* NbTa2MoC4 (space group Cmm2): DFT-LDA N(E) within ~0.2 eV of EF 0.663 states/eV per atom